Simulation summary

HSE12s predicts that rhombohedral perovskite potassium niobate (ε_biax = +2% in the (11-20) plane) has a calculated min. direct gap of 4.935 eV.